Calculated properties

inward diffusion of P at the Al-terminated RuAl(100) surface, 1.4 P atoms/nm², from its most stable site on the surface to that 2.15 to 4.3 Å deep; RPBE + harmonic transition-state theory on rescaled rev-vdW-DF2 geometries and vibrations (remark: not checked against measurements; the saddle leads to a state with a displaced host atom); log10 of the rate constant in s⁻¹ (200 °C): -30.8; log10 of the rate constant in s⁻¹ (300 °C): -23.3; log10 of the rate constant in s⁻¹ (400 °C): -18.0
beta-Ga2O3 in C2/m, Ca on Ga's site next to a vacancy of O, charge +1, on the Ga site with 4 O at 1.84 to 1.87 Å, the O site with 3 Ga at 1.84 to 1.94 Å and the Ga site with 6 O at 1.94 to 2.07 Å; r2SCAN meta-GGA (remark: such values missed their lab check, which had only other elements); initial-state Ga 2p binding-energy shift from the perfect crystal (one atom 2.0 Å from the defect's centre): 1.11 eV; initial-state Ga 2p binding-energy shift from the perfect crystal (one atom 3.2 Å from the defect's centre): 0.85 eV; initial-state Ga 2p binding-energy shift from the perfect crystal (one atom 4.6 Å from the defect's centre): 0.75 eV
Rh(100) with adsorbed CHCHCCHO; optB88-vdW//rev-vdW-DF2 (remark: the same calculation in rev-vdW-DF2 missed its lab check); formation energy (against CH4(g), H2O(g) and H2(g)): 3.46 eV
a free-standing (101) film of 6 cation layers cut from tetragonal (P42/nmc) Hf0.5Zr0.5O2, indexed on a 3.6 × 3.6 × 5.2 Å cell, Hf and Zr in alternate planes, bare, doped with 1 La for Hf and 1 interstitial H per 45 Å² cell, dopants in the second cation layer; r2SCAN+rVV10 (remark: not checked against measurements; the doped film is only metastable); mean change on doping in the bond vectors of cation layer 1 (counted from the face near the dopants): 0.58 Å; mean change on doping in the bond vectors of cation layer 2 (counted from the face near the dopants): 0.46 Å; mean change on doping in the bond vectors of cation layer 3 (counted from the face near the dopants): 0.15 Å; mean change on doping in the bond vectors of cation layer 4 (counted from the face near the dopants): 0.04 Å; mean change on doping in the bond vectors of cation layer 5 (counted from the face near the dopants): 0.02 Å; mean change on doping in the bond vectors of cation layer 6 (counted from the face near the dopants): 0.01 Å
Zr in P63/mmc, dissolved Na; RPBE on r2SCAN geometries (remark: the same calculation in r2SCAN missed its lab check on differences between solutes); equilibrium activation energy of diffusion by vacancies, from its most stable site: 2.58 eV
single Ti adatom at a close-packed step of Ni(100); RPBE (remark: the same calculation in r2SCAN+rVV10 missed its lab check on metal adatoms; one such structure, met by chance); adsorption energy from the free atom, once it has entered or rearranged the surface: -5.725 eV
amorphous indium-zinc oxide (5:1 In:Zn), O atom (bonded to 3 In and 1 Zn; 3.01 Å from the defect) at an O vacancy (charge +2; the missing O was bonded to 2 In and 1 Zn; nearest metals Zn at 2.3 Å, In at 2.5 Å, In at 2.9 Å, Zn at 3.2 Å and In at 3.2 Å); LAK on r2SCAN geometries (remark: such values missed their lab check; a learned potential made the glass); quadrupole coupling C_Q of ¹⁷O: 1.44 MHz
reaction Ru(C6H6)(tmm)* → Ru(tmm)* + C6H6* on Ru(0001) precovered with 7.5 CO per nm², 1.59 nm² cell, tmm: trimethylenemethane; harmonic transition-state theory on r2SCAN+rVV10//rev-vdW-DF2 (remark: the same calculation in rev-vdW-DF2 missed its lab check on clean surfaces' barriers; DFT didn't follow the whole path; may be too fast, as any rise to the separated fragments isn't counted); log10 of the forward rate constant in s⁻¹ (200 °C): 1.5; log10 of the forward rate constant in s⁻¹ (300 °C): 3.5; log10 of the forward rate constant in s⁻¹ (400 °C): 4.9
Re in P63/mmc, No. 194, unsupported (10-11) film with a thickness of 0.42 nm, made, 4-atomic-layer slab, Re-terminated on both sides with an unrelaxed first interlayer spacing of 0.35 Å; RPBE on rescaled r2SCAN geometries (remark: not checked against measurements); excess energy over the bulk crystal (0 K): 1.365 eV/atom; excess energy per nominal surface area (0 K): 3.08 J/m²
In2O3 (amorphous), H atom (of a hydroxyl; nearest O at 0.988 and 1.83 Å; its O has In at 2.12 Å (which has 5 O), In at 2.19 Å (6 O)) at interstitial H (charge +1; as a hydroxyl; nearest metals In at 2.5 Å, In at 2.6 Å, In at 2.7 Å, In at 2.8 Å and In at 3.0 Å); r2SCAN meta-GGA (remark: such values missed their lab check, which had only other elements; a learned potential made the glass); quadrupole coupling C_Q of ²H: 0.224 MHz; field-gradient asymmetry η: 0.04
ZnO(0001) (wurtzite, hydroxylated, 5.6 bridging OH/nm²), surface Zn atom (bonded to 4 O; 1.4 Å below the adsorbate-free surface's top heavy atom) beside intact adsorbed SiMe3(NMe2), adsorbate coverage of 0.92 per nm²; r2SCAN+rVV10 (remark: the slab has an unscreened polarization field; a bond of the surface opens); shortest bond length Zn-O: 1.94 Å; longest bond length Zn-O: 2.13 Å
reaction Pt(CH3)3(Cp)* → Pt(CH3)2(Cp)* + CH3* on Si-terminated PtSi(011) (axes b < a < c) precovered with 2.5 H per nm², surface cell area 1.58 nm²; optB88-vdW//rev-vdW-DF2 (remark: the same calculation in rev-vdW-DF2 missed its lab check on clean surfaces' barriers; any barrier to entering the layer is left out; only an estimate, as no saddle converged); energy of the transition state relative to the gas-phase reactant: -0.45 eV
CF3C(O)CHC(CF2)OH adsorbed on Al/Cu-terminated η2-CuAl(001) (axes b < c < a); r2SCAN+rVV10//rev-vdW-DF2 (remark: the same calculation in rev-vdW-DF2 missed its lab check; some starts fell apart, so it may be short-lived); formation energy (against H2O(g), CH4(g), HF(g) and H2(g)): 8.17 eV
InN (P63mc) with O on 6.25% of the N sites (2.0×10²¹ cm⁻³), periodic array of neutral dopants, at the undoped r2SCAN lattice, no spin-orbit coupling; LAK on r2SCAN geometries (remark: not checked against measurements); computed band gap of the undoped host: 0.349 eV
hydroxylated m-ZrO2(-111) with 4.5 bridging OH/nm², band of the Hf-Cl stretch of Cl bonded to Hf (one mode per cell) at the reacting site before the step O-HfCl3* + H2O → O-HfCl2(OH)* + HCl (earlier: HfCl4 binds at O-H and loses Cl as HCl), cell area 1.3 nm²; rev-vdW-DF2 (remark: such values missed their lab check in r2SCAN+rVV10; less sure, as it couples to atoms that were held); harmonic wavenumber: 335 cm-1
m-phase HfO2(010) film between TiN(001) contacts with 7.5 added oxygen atoms per square nanometer, O atom (bonded to 1 Al at 1.83 Å and 2 Hf at 2.02 to 2.19 Å; bonded to the added Al; 1.9 Å into the monoclinic HfO2(010) from the electrode's outer plane) at Al on Ti's site (in the electrode's outer plane) in a stack; LAK ΔSCF on r2SCAN geometries (remark: atoms' shifts narrowly missed their lab check; one small model of the interface; the shift's zero is unsure by a few tenths of an eV); core-level O 1s binding-energy shift (relative to the mean line 3 to 5.5 Å from the metal in the monoclinic HfO2(010) without the defect): -0.47 eV